First-principles data

- amorphous SiO2 surface with 4.1 fluorine atoms per square nanometer, etch step (*O)3SiF + HF(g) + HF(g) → (*O)2SiF2 + *OH + HF(g) (HF breaking the Si-O back bond, with a second HF as the proton's relay), attack on the 1.64 Å bond of the Si with pre-reaction bonds to F (1.56 Å) and O (1.61, 1.62, 1.64 Å), in a cell of 1.45 nm²: r2SCAN+rVV10 (remark: one patch of a glass that a learned potential made; one site of one small amorphous model; the surface is metastable, as it has a lower form) Si-F distance at the transition state (a bond that the reaction forms) 1.86 Å, F-H distance at the transition state (a bond that the reaction forms) 1.14 Å, O-H distance at the transition state (a bond that the reaction forms) 1.16 Å, F-H bond length at the saddle point, shorter of two broken bonds 1.15 angstrom, F···H distance in the TS, longer of the two bonds that break 1.19 angstrom, scissile Si–O bond length in the transition structure 1.78 angstrom
- β-Si3N4(0001) with 6.0 Si-H and 6.0 NH per 100 Å², etch step (*N)2(*NH)SiH + HF(g) + HF(g) → (*N)2SiHF···*NH2 + HF(g) (HF adding across the Si-N back bond (to *NH), with a second HF as the proton's relay), lateral cell size: 1.50 nm²: r2SCAN+rVV10 Si-F distance at the transition state (a bond that the reaction forms) 2.29 Å, F-H distance at the transition state (a bond that the reaction forms) 1.05 Å, N-H distance at the transition state (a bond that the reaction forms) 1.04 Å, F-H bond length at the saddle point, shorter of two broken bonds 1.26 angstrom, F···H distance in the TS, longer of the two bonds that break 1.91 angstrom
- Si(111), with one H on each top Si atom, etch step (*Si)SiI3 + HF(g) → *SiH + SiI3F(g) (HF breaking the last Si-Si back bond), 1.15 nm² cell: r2SCAN+rVV10 Si-F distance at the transition state (a bond that the reaction forms) 1.98 Å, Si-H distance at the transition state (a bond that the reaction forms) 1.77 Å, scissile F–H bond length in the transition structure 1.21 angstrom, TS bond distance of the Si–Si bond cleaved in the reaction 2.87 angstrom, ν_imag(TS) (lower bound) 1050 cm^-1